{"compound": "BiO2", "space_group": "I41/amd", "method": "TPSS", "density of states within about 0.2 eV of the Fermi level [states/eV per atom]": 0.258}
{"compound": "Ba3SiAlSn2", "space_group": "Imm2, #44", "method": "HISS+SOC", "density of states within about 0.2 eV of the Fermi level [states/eV per atom]": 0.463}
{"compound": "AlB4NP4", "space_group": "R3m, #160", "system": "pressure: 5 GPa", "method": "WC", "density of states within about 0.2 eV of the Fermi level [states/eV per atom]": 0.170}
{"compound": "ZnAuSb", "space_group": "P6_3mc, #186", "system": "-1.5% isotropic strain within the (0001) plane", "method": "DFT-PBEsol", "density of states within about 0.2 eV of the Fermi level [states/eV per atom]": 0.407, "mean in-plane stress, positive in tension [GPa]": -0.943}
{"compound": "ordered NaSi0.75Ge0.25", "space_group": "Pmm2, #25", "system": "+1% isotropic strain within the (010) plane", "method": "DFT (LDA)", "density of states within about 0.2 eV of the Fermi level [states/eV per atom]": 0.271}
{"compound": "Ni3AuS", "space_group": "Pm-3m, #221", "method": "r2SCAN+rVV10", "remark": "doubtful", "density of states within about 0.2 eV of the Fermi level [states/eV per atom]": 0.568}
{"compound": "double perovskite Sr2NiReO6", "method": "DFT-PBEsol", "density of states within about 0.2 eV of the Fermi level [states/eV per atom]": 0.510, "spin polarisation near the Fermi level [%]": -62.74}
{"compound": "MgNiPI", "space_group": "Pmm2, #25", "method": "DFT (LDA)", "density of states within about 0.2 eV of the Fermi level [states/eV per atom]": 0.773, "mean Fermi velocity [10⁵ m/s]": 3.367}
{"compound": "NbPt7", "space_group": "Fm-3m, #225", "method": "DFT-HSE06", "density of states within about 0.2 eV of the Fermi level [states/eV per atom]": 0.724}
{"compound": "KHg4Bi3", "space_group": "P4/mmm, #123", "method": "OFR2", "density of states within about 0.2 eV of the Fermi level [states/eV per atom]": 0.389}
{"compound": "NiZrGeAs", "space_group": "P4/nmm", "system": "at 8 GPa", "method": "DFT-PBEsol", "density of states within about 0.2 eV of the Fermi level [states/eV per atom]": 0.686, "spin polarisation near the Fermi level [%]": -23.38, "largest spin moment on one atom [μB]": 0.165}
{"compound": "Sn2InN", "space_group": "R3m, #160", "method": "DFT-PBEsol", "density of states within about 0.2 eV of the Fermi level [states/eV per atom]": 0.358, "mean Fermi velocity [10⁵ m/s]": 8.570}
{"compound": "Ti4O5", "space_group": "I4/m, #87", "system": "-2% isotropic strain within the (100) plane", "method": "GFN1-xTB (tight binding)", "density of states within about 0.2 eV of the Fermi level [states/eV per atom]": 1.529, "energy relative to the unstrained cell [meV/atom]": -22.55, "mean in-plane stress, positive in tension [GPa]": 8.364}
{"compound": "CoNi2Zn", "space_group": "P4/mmm, #123", "method": "DFT (LDA)", "density of states within about 0.2 eV of the Fermi level [states/eV per atom]": 1.379, "mean Fermi velocity [10⁵ m/s]": 2.001, "spin polarisation near the Fermi level [%]": -64.72, "shear modulus (Hill average) [GPa]": 72.72, "Young's modulus (Hill average) [GPa]": 196.3, "elastic constant C11 [GPa]": 254.1}
{"compound": "NaCl-type lanthanum monosulfide", "system": "at the lattice parameters of ThS", "method": "DFT-r2SCAN", "density of states within about 0.2 eV of the Fermi level [states/eV per atom]": 0.503, "shear modulus (Hill average) [GPa]": 48.34, "Young's modulus (Hill average) [GPa]": 128.0, "elastic constant C11 [GPa]": 292.0, "elastic constant C12 [GPa]": 35.65, "elastic constant C44 [GPa]": 21.64}
{"compound": "Ag2AuSn4", "space_group": "C2/m, #12", "method": "DFT-r2SCAN", "density of states within about 0.2 eV of the Fermi level [states/eV per atom]": 0.412, "shear modulus (Hill average) [GPa]": 15.94, "Young's modulus (Hill average) [GPa]": 44.23, "Poisson's ratio (Hill average)": 0.387, "longitudinal speed of sound in a polycrystal [km/s]": 3.154, "transverse speed of sound in a polycrystal [km/s]": 1.352}
{"compound": "V6MoFe", "space_group": "P4/mmm", "method": "r2SCAN+rVV10", "density of states within about 0.2 eV of the Fermi level [states/eV per atom]": 0.981}
{"compound": "Ca3PdGa3Sn2", "space_group": "P-62m, #189", "method": "DFT-PBEsol", "remark": "doubtful", "density of states within about 0.2 eV of the Fermi level [states/eV per atom]": 0.341}
{"compound": "Sc2ZrO", "space_group": "P6_3/mmc, #194", "method": "DFT-PBEsol", "density of states within about 0.2 eV of the Fermi level [states/eV per atom]": 0.774}
{"compound": "InB4NP4", "space_group": "R3m", "system": "on the lattice of GaB4NP4", "method": "DFT-r2SCAN", "density of states within about 0.2 eV of the Fermi level [states/eV per atom]": 0.222}
{"compound": "ZrTi2VC4", "space_group": "C2/m", "system": "-3.6% biaxial strain in the (001) plane", "method": "DFT-PBEsol", "remark": "doubtful: the average over energy may be far from the value at the Fermi level itself, and can even change the other way", "density of states within about 0.2 eV of the Fermi level [states/eV per atom]": 0.281}
{"compound": "CoCuAuNi2", "space_group": "P4mm, #99", "system": "-1.6% isotropic strain within the (001) plane", "method": "HISS", "density of states within about 0.2 eV of the Fermi level [states/eV per atom]": 0.278, "spin polarisation near the Fermi level [%]": -28.19, "largest spin moment on one atom [μB]": 2.308}
{"compound": "IrCoAl2", "space_group": "P4/mmm, #123", "system": "+2% isotropic strain within the (001) plane", "method": "MS1", "density of states within about 0.2 eV of the Fermi level [states/eV per atom]": 0.227, "mean Fermi velocity [10⁵ m/s]": 5.869, "spin polarisation near the Fermi level [%]": 29.22, "largest spin moment on one atom [μB]": 0.645, "energy relative to the unstrained cell [meV/atom]": 12.47, "mean in-plane stress, positive in tension [GPa]": 7.838}
{"compound": "Au4Ag4Pb", "space_group": "I4/mmm, #139", "method": "vdW-DF-cx", "density of states within about 0.2 eV of the Fermi level [states/eV per atom]": 0.284}